First-principles data

Crystal; System; Theory; Remark; Share of the CBM partial charge density in layer 2 from the bottom [%]; Share of the CBM partial charge density in layer 3 from the bottom [%]
MoSe2 multilayer with 3 layers ordered AbA, BaB, AbA from bottom to top; sites lettered from the bottom, anions in capitals; HSE06 on r2SCAN+rVV10 geometries; not checked against measurements; 50; 25
3-layer WSe2 with AbA BcB CaC stacking; sites lettered from the bottom, anions in capitals; HSE06 on r2SCAN+rVV10 geometries; not checked against measurements; 46; 17
3-layer stack of α-In2Se3 (fourfold side down) in AbBcA CbBaC AbBcA stacking; sites lettered from the bottom, anions in capitals; r2SCAN+rVV10; "not checked against measurements; rough, as the gap is nearly or fully closed"; 0.00; 100
MoSe2–WSe2–MoSe2 trilayer slab with atomic planes in the sequence AbA BcB CaC from bottom to top; sites lettered from the bottom, anions in capitals, strained to a common lattice; HSE06 on r2SCAN+rVV10 geometries; not checked against measurements; 0.00; 0.00
3-layer WS2 with AbA BcB CaC stacking; sites lettered from the bottom, anions in capitals; r2SCAN+rVV10; not checked against measurements; 0.00; 0.00
AbA-BaB-AcA-stacked MoS2/WS2/WS2 heterotrilayer (bottom layer first); sites lettered from the bottom, anions in capitals, strained to a common lattice; rev-vdW-DF2 with spin-orbit coupling; not checked against measurements; 0.00; 0.00